First-principles data

Crystal; Case; Method; Remark; Ionization energy [eV]
W3Se5S; 2D sheet, biaxial strain ε_∥ = +2%; rSCAN; doubtful; 5.41
In3GaS4; 2D sheet; HSE06@PBE; doubtful; 6.92
PbBi2Te4; 2D sheet; vdW-DF2; -; 5.74
Pb2Sn2I7Br; sheet, +4% biaxial strain in its plane; DFT-HSE06; -; 6.78
GeBi2S2Te2; sheet, +1.6% uniaxial strain in its plane, at right angles to a shortest lattice vector; DFT-r2SCAN; doubtful; 5.78
Sb2Se2Te; 2D sheet, in-plane uniaxial ε = +0.75%, ⊥ shortest lattice translation; DFT-PBE; -; 5.54
Ti2Cl3Br3; 2D sheet, biaxial strain ε_∥ = +0.5%; DFT-PBEsol; doubtful; 5.07
BiInSe3; 2D sheet; DFT-PBE; -; 6.07
InSe; 2D sheet, biaxial strain ε_∥ = +1%; HSE06@PBE; -; 5.77
LuInAsCl; 2D sheet; r2SCAN+D4; doubtful; 5.11
GeSb2Te4; sheet; optB88-vdW; doubtful; 5.46
Ge2SiP3; sheet, +4.5% biaxial strain in its plane; PBE+D3(BJ); -; 5.58
Y2Se3; 2D sheet, cell parameters taken from Bi2Se3; HSE06@PBE; -; 7.18
BiSbTe3; sheet, +1.5% biaxial strain in its plane; HSE06@PBE; -; 5.40
GaTe; 2D sheet, biaxial strain ε_∥ = -2%; DFT-r2SCAN; -; 5.54
GeBi2SeTe3; 2D sheet; DFT (LDA); doubtful; 4.75
PtTe2; sheet, +0.75% uniaxial strain along a shortest lattice vector; DFT-PBEsol; -; 4.75
WSSe; 2D sheet, biaxial strain ε_∥ = -2.4%; DFT-PBEsol; doubtful; 5.71
Hf2N2ClBr; 2D sheet; DFT-PBE; doubtful; 6.62
SnGeSSe; 2D sheet, biaxial strain ε_∥ = +4%; DFT-PBEsol; doubtful; 5.21
TiSnS4; 2D sheet; DFT-PBE; -; 6.41
Sc2Se2Te; 2D sheet; DFT (LDA); doubtful; 5.61
WMoS4; 2D sheet; DFT (LDA); -; 6.02
Hf2PtS5Se; 2D sheet, in-plane uniaxial ε = -1%, ⊥ shortest lattice translation; DFT-PBE; doubtful; 5.96